Computed values

* face-centered cubic platinum: vdW-DF2 spin moment per Pt atom 0.00 μ_B